First-principles data

Compound, System, Theory, Remark, "Infrared intensity (per cell, field normal to the surface) [km/mol]"
otherwise H-passivated Si(001)-(2×1) surface, "band of the twist of GeH2 bonded to two Si (mixed with the wag of GeH2 bonded to two Si; one mode per cell) at the reacting site before the step Cl* + H* → HCl(g) (with both atoms from the first of two neighbouring top atoms that aren't dimerised (SiH-Cl and GeH-H); each site atom also has an outer H), in-plane cell area of 2.4 nm²", rev-vdW-DF2, not checked against measurements, 0.0
amorphous SiO₂ surface with 4.1 OH groups per nm², "band of the Si-O stretch of OH bonded to Si (mixed with the bend of OH bonded to Si; the higher in wavenumber of 2 such; one mode per cell) at the reacting site before the step O-H* + O-SiH3* → (O)2SiH2* + H2 (earlier: SiH3(NiPr2) binds at O-H and loses NiPr2 as HNiPr2), in-plane cell area of 1.5 nm²", rev-vdW-DF2, "not checked against measurements; one small patch, and a learned potential made the glass", 160
β-Si₃N₄(0001) with 6.0 NH₂/nm² and 6.0 NH/nm², "band of the N-H stretch of hydrogen-bonded NH2 bonded to Mo and Si (one mode per cell) at the reacting site after the step Mo(CO)6 → Mo(CO)5* + CO, in-plane cell area of 1.5 nm²", r²SCAN+rVV10, not checked against measurements; the product may have lower forms, 36
hydroxyl-terminated monoclinic HfO₂(1̄11) with 2.3 terminal and 2.3 bridged OH per nm², "band of the umbrella of CH3 bonded to Si (2 modes per cell) at the reacting site after the step O-H* + SiMe2(NMe2)2 → O-SiMe2(NMe2)* + HNMe2, in-plane cell area of 1.3 nm²", rev-vdW-DF2, not checked against measurements; the product may have lower forms, 28
hydroxylated α-Al₂O₃(0001) (15.3 bridging OH/nm²), "band of the O-H stretch of OH bonded to two Al (the lower in wavenumber of 2 such; one mode per cell) at the reacting site before the step O-H* + SiMe3Cl → O-SiMe3* + HCl, in-plane cell area of 1.4 nm²", r²SCAN+rVV10, not checked against measurements, 7.1
bare Ru(0001) surface, "band of the Ru-O stretch of O bonded to Mo and Ru (one mode per cell) at the reacting site after the step MoOCl4 → MoOCl3* + Cl*, in-plane cell area of 1.0 nm²", PBEsol, not checked against measurements; the product may have lower forms, 1.2
(101̄0) surface of AlN with one NH₂ group bonded to each outermost aluminum and one hydrogen atom to each outermost nitrogen, "band of the Mo-O stretch of O bonded to Mo (mixed with the twist of NH2 bonded to Al and Mo; bend of NH bonded to three Al; the lower in wavenumber of 2 such; one mode per cell) at the reacting site after the step N-H* + MoO2Cl2 → N-MoO2Cl* + HCl, in-plane cell area of 0.9 nm²", PBEsol, not checked against measurements; the product may have lower forms, 25